First-principles data

PBE gives ordered PdGe0.5Si0.5 (Pmn2_1, #31) a D(E) averaged from about 0.2 eV below to about 0.2 eV above EF of 0.259 states/eV per atom.
optB88-vdW gives a (010) slab of PdIn2 (I4/mmm, #139) (7.3 Å thick) (remark: doubtful) a D(E) averaged from about 0.2 eV below to about 0.2 eV above EF of 0.437 states/eV per atom.
PBE gives a (001) slab of TaGeSi (C2, #5) (20.0 Å thick) a D(E) averaged from about 0.2 eV below to about 0.2 eV above EF of 0.479 states/eV per atom.
LDA gives a (001) slab of Cr (chromium) (Im-3m, #229) (9.9 Å thick) (remark: doubtful) a D(E) averaged from about 0.2 eV below to about 0.2 eV above EF of 1.216 states/eV per atom.
r2SCAN+rVV10 predicts that the (11-20) surface of InGaTe2 (R-3m) (8.5 Å film) has a D(E) averaged from about 0.2 eV below to about 0.2 eV above EF of 0.354 states/eV per atom.
r²SCAN gives the (10-11) surface of NaIn2 (P6/mmm) (13.8 Å film) a D(E) averaged from about 0.2 eV below to about 0.2 eV above EF of 0.415 states/eV per atom.
PBE gives a (001) slab of tetragonal molybdenum dioxide (8.0 Å thick) a D(E) averaged from about 0.2 eV below to about 0.2 eV above EF of 0.585 states/eV per atom.
PBEsol predicts that a (11-20) slab of HfWN2 (P-6m2, #187) (4.4 Å thick) has a D(E) averaged from about 0.2 eV below to about 0.2 eV above EF of 0.758 states/eV per atom.
LDA predicts that a (10-10) slab of NiAs-type SnCu (14.1 Å thick) has a D(E) averaged from about 0.2 eV below to about 0.2 eV above EF of 0.423 states/eV per atom.
PBEsol predicts that LaFe2P2 (I4/mmm, #139) has a D(E) averaged from about 0.2 eV below to about 0.2 eV above EF of 0.695 states/eV per atom.
PBE gives a (111) slab of Au (gold) (Fm-3m, #225) (4.7 Å thick) a D(E) averaged from about 0.2 eV below to about 0.2 eV above EF of 0.308 states/eV per atom.
PBEsol predicts that α-zirconium monosilicide has a D(E) averaged from about 0.2 eV below to about 0.2 eV above EF of 0.259 states/eV per atom.
PBE predicts that the (110) surface of Mn (Fm-3m) (5.0 Å film) (remark: doubtful) has a D(E) averaged from about 0.2 eV below to about 0.2 eV above EF of 2.087 states/eV per atom.
rVV10 gives a (100) slab of TiSi (titanium monosilicide) (Cmmm, #65) (9.0 Å thick) a D(E) averaged from about 0.2 eV below to about 0.2 eV above EF of 0.818 states/eV per atom.
PBE gives Nb2GeSe (Imm2, #44) (remark: doubtful) a D(E) averaged from about 0.2 eV below to about 0.2 eV above EF of 0.202 states/eV per atom.
PBE predicts that a (11-20) slab of TaNbC (P3m1, #156) (4.7 Å thick) has a D(E) averaged from about 0.2 eV below to about 0.2 eV above EF of 0.797 states/eV per atom.
LDA predicts that the (100) surface of RuNiGe2 (P21) (9.5 Å film) has a D(E) averaged from about 0.2 eV below to about 0.2 eV above EF of 0.566 states/eV per atom.
r²SCAN gives BaCu (P6_3/mmc, #194) a D(E) averaged from about 0.2 eV below to about 0.2 eV above EF of 0.664 states/eV per atom.
MS2 gives a (0001) slab of 4H-copper (P6_3/mmc, #194) (10.4 Å thick) (remark: doubtful) a D(E) averaged from about 0.2 eV below to about 0.2 eV above EF of 0.330 states/eV per atom.
PBE predicts that ordered Ta0.25Nb0.75 (Fm-3m, #225) has a D(E) averaged from about 0.2 eV below to about 0.2 eV above EF of 1.451 states/eV per atom and an average band velocity magnitude at EF of 5.388 10⁵ m/s.
PBEsol gives IrPtSi2 (P2_1/m, #11) a D(E) averaged from about 0.2 eV below to about 0.2 eV above EF of 0.136 states/eV per atom.
PBEsol predicts that a (111) slab of cubic titanium hydride (12.8 Å thick) has a D(E) averaged from about 0.2 eV below to about 0.2 eV above EF of 0.720 states/eV per atom.
r²SCAN predicts that the (001) surface of Li4RhH4 (I4/m) (6.0 Å film) has a D(E) averaged from about 0.2 eV below to about 0.2 eV above EF of 0.134 states/eV per atom.
PBE predicts that PtCuAl4 (I422, #97) (remark: doubtful) has a D(E) averaged from about 0.2 eV below to about 0.2 eV above EF of 0.398 states/eV per atom.
PBE predicts that a (100) slab of ordered Sn0.5Ge0.5 (C2/m, #12) (16.1 Å thick) has a D(E) averaged from about 0.2 eV below to about 0.2 eV above EF of 0.449 states/eV per atom.
PBE predicts that the (110) surface of δ′-Ti2N (I41/amd) (4.4 Å film) has a D(E) averaged from about 0.2 eV below to about 0.2 eV above EF of 1.230 states/eV per atom.
r²SCAN predicts that a (11-20) slab of TaVC (P3m1, #156) (6.1 Å thick) has a D(E) averaged from about 0.2 eV below to about 0.2 eV above EF of 0.900 states/eV per atom.
r²SCAN gives a (10-10) slab of Ta2N (ditantalum nitride) (P-3m1, #164) (10.8 Å thick) a D(E) averaged from about 0.2 eV below to about 0.2 eV above EF of 0.563 states/eV per atom.
PW91 predicts that a (010) slab of ordered W0.6Mo0.4 (Fmmm, #69) (4.5 Å thick) has a D(E) averaged from about 0.2 eV below to about 0.2 eV above EF of 1.065 states/eV per atom.
PBE gives a (10-10) slab of Ti (titanium) (P6/mmm, #191) (18.5 Å thick) a D(E) averaged from about 0.2 eV below to about 0.2 eV above EF of 1.137 states/eV per atom.
r²SCAN gives a (11-20) slab of TaAl (P-6m2, #187) (7.3 Å thick) a D(E) averaged from about 0.2 eV below to about 0.2 eV above EF of 0.565 states/eV per atom.
PBE gives a (001) slab of NiSb2 (nickel diantimonide) (Pnnm, #58) (11.7 Å thick) a D(E) averaged from about 0.2 eV below to about 0.2 eV above EF of 0.545 states/eV per atom.